r2SCAN+rVV10 gives V7Cr (P-4m2) a formation energy of 0.08 eV per atom. HSE gives Hf2TaNbN4 (P3m1, trigonal) (remark: doubtful: it includes the strain energy of another functional's geometry) a formation energy of -1.45 eV per atom. BEEF-vdW predicts that Zr2SSe3 (C2/m, monoclinic) (remark: doubtful: it includes the strain energy of another functional's geometry) has a formation energy of -1.40 eV per atom. HSE gives TiTa2Nb3C3 (R3, rhombohedral) a formation energy of -0.73 eV per atom. LDA predicts that CaZrHf2O7 (C2, monoclinic) (remark: doubtful: it includes the strain energy of another functional's geometry) has a formation energy of -3.63 eV per atom. optB86b-vdW gives BaSr3Br4I4 (I4mm, tetragonal) (remark: doubtful: it includes the strain energy of another functional's geometry) a formation energy of -2.30 eV per atom. r²SCAN gives ZrGe2N4 (R3m, rhombohedral) (remark: doubtful: two programs disagree under PBEsol) a formation energy of -0.45 eV per atom. PET-OMat-S (machine-learned potential) predicts that CaSr3S4 (P4/mmm, tetragonal) has a formation energy of -2.14 eV per atom. GGA-PBEsol gives TaWRu4 (Cmmm, orthorhombic) a formation energy of 0.16 eV per atom. PET-OMat-S (machine-learned potential) predicts that TaPdS2 (R-3m, rhombohedral) has a formation energy of -0.69 eV per atom. optB86b-vdW gives MgWPd6 (P4/mmm, tetragonal) a formation energy of -0.31 eV per atom. GGA-PBEsol gives SrNbNO2 (P4mm, tetragonal) a formation energy of -2.38 eV per atom. MACE-MPA-0 (machine-learned potential) gives Li3Nb3FeOs2Sn3 (Imm2) a formation energy of -0.24 eV per atom. r²SCAN gives ZnIn2SnP4 (I-42m, tetragonal) a formation energy of -0.32 eV per atom. GGA-PBEsol gives Ti2Al (Immm, orthorhombic) a formation energy of -0.30 eV per atom. LAK gives VRe (Pm-3m, cubic) a formation energy of -0.50 eV per atom.